PBE predicts that Ti5Nb2N7 (C2/m, No. 12) has an incompressibility of 285 GPa.
Stillinger-Weber (force field) predicts that ordered CdSe0.75Te0.25 (P3m1, No. 156) has an incompressibility of 50 GPa.
As measured, unstrained CdS (P63mc) has a bulk modulus of 59 GPa. PBEsol gives CdS (cadmium(II) sulfide) (P6_3mc, No. 186) (on the lattice of CdSe) an incompressibility of 33 GPa.
Measurements on Sc (P63/mmc) find a bulk modulus of 56 GPa (polycrystal, 298 K). PET-OMat-S (machine-learned potential) gives fcc scandium an incompressibility of 49 GPa.
PET-OMat-S (machine-learned potential) predicts that Mo3Ru3Al5 (Cm, No. 8) has an incompressibility of 163 GPa.
PET-OMat-S (machine-learned potential) gives Ru2Ni2Cu3Al7 (P4mm, No. 99) an incompressibility of 148 GPa.
PBEsol predicts that ordered SnS0.5Se0.5 (R-3m, No. 166) has an incompressibility of 59 GPa.
rigid-ion Morse (force field) gives Ba2Zr2Ti3O12 (R-3) an incompressibility of 138 GPa.
SevenNet-0 (machine-learned potential) predicts that GeSc2Te4 (Cccm) has an incompressibility of 39 GPa.
MACE-MPA-0 (machine-learned potential) gives ordered Sn0.25Si0.25Ge0.5 (P-4m2, No. 115) an incompressibility of 57 GPa.
MACE-MPA-0 (machine-learned potential) gives Ga3P2As (P3m1, No. 156) an incompressibility of 78 GPa.
Measurements on CdTe (zincblende, F-43m) find a bulk modulus of 42 GPa. SevenNet-l3i5 (machine-learned potential) gives wurtzite CdTe (P63mc) an incompressibility of 37 GPa.
PET-OMat-S (machine-learned potential) gives Hf2Nb3N5 (P-6m2, No. 187) an incompressibility of 283 GPa.
PET-MAD-S 1.6 (machine-learned potential) predicts that AgAlPt2F12 (P-1, No. 2) has an incompressibility of 29 GPa.
PBEsol predicts that Cd7Sn (P4/mmm, No. 123) has an incompressibility of 59 GPa.
PET-OMat-S (machine-learned potential) predicts that WMo2N3 (P63/mmc) has an incompressibility of 349 GPa.
optB88-vdW gives ZrSe2 (zirconium diselenide) (P-3m1, No. 164) an incompressibility of 40 GPa.
RPBE predicts that RuGe (Pm-3m) has an incompressibility of 202 GPa.
GFN1-xTB (tight binding) gives SiGe (Pm) an incompressibility of 77 GPa.
MACE-MPA-0+D3(BJ) (machine-learned potential) predicts that In5GaN6 (P3m1, No. 156) has an incompressibility of 125 GPa.
GFN1-xTB (tight binding) predicts that Ti4VCN4 (R3m) has an incompressibility of 239 GPa.
SevenNet-0 (machine-learned potential) gives InGa5As3Sb3 (Cm, No. 8) an incompressibility of 44 GPa.
r2SCAN gives B2 RhAl (Pm-3m) an incompressibility of 217 GPa.
SevenNet-0 (machine-learned potential) predicts that CoAg2 (P-3m1, No. 164) (remark: not the ground state) has an incompressibility of 104 GPa.